Q: What does Boltzmann equation in r²SCAN+rVV10 give for Lu2O2Se (No. 164) (temperature: 300)?
A: The mean phonon thermal conductivity κ_ph at room temperature calculated using r2SCAN with van der Waals corrections is 16.0 W/(m·K), the κ_lat along the lowest-conductivity axis (T = 300 K, BTE, r²SCAN) is 11.38 W/(m·K), the anisotropy factor κ_lat(max)/κ_lat(min) at room temperature from the BTE with the r2SCAN meta-GGA is 1.61, the mean fractional phonon linewidth at room temperature from r²SCAN Boltzmann transport calculations is 0.91 % and the wave-like tunneling fraction of the lattice thermal conductivity at room temperature from the Boltzmann transport equation with r2SCAN is 0.58 %.

Q: What does r²SCAN give for SrCoSiH(102) surface (No. 129) (ISPIN = 1)?
A: The surface energy per unit area is 1.05 J/m^2.

Task: estimate the r²SCAN+U result for Gd7ScMo6O30 (No. 148) (remark: the magnetic order is undecided).
Answer: highest magnetic moment on any atom 6.93 μ_B, J_s 1.06 T and energy gain of the FM state over the most stable alternative spin configuration 0.0 meV per magnetic atom

Q: What does TASK give for Y2Ti3O9 (No. 62)?
A: The calculated offset of the lowest direct gap above the band gap from the TASK meta-GGA is 0.05 eV.

Q: What does r²SCAN+U give for zircon-type CaCrO4?
A: The low-frequency dielectric constant is 8.0.

Q: What does r²SCAN give for LiAl3SnSb2 (No. 44)?
A: The cell volume per atom is 26.3 Å³/atom.

Q: What does the bands' velocities (r²SCAN, with PBEsol's spin-orbit correction) give for Li8Sb (No. 164)?
A: The Drude plasma frequency from r2SCAN, SOC-corrected where applicable is 3.38 eV.

Q: What does Meep, on r²SCAN with the gap of HSE06 give for Ba2GaPSe2 (Pnma)?
A: The wire-grid polarizer extinction ratio at 248 nm is 36.5 dB and the wire-grid transmittance T at λ = 248 nm is 43 %.